Simulation summary

[PET-OMat-S (machine-learned potential)] In5Al2GaSe8 (space group C2): heat of formation = -0.56 eV atom⁻¹
[PBE] Zr2MoRh3 (space group R-3m), -1.5% biaxial strain in the (0001) plane: strain along the (0001) plane normal = 1.232 %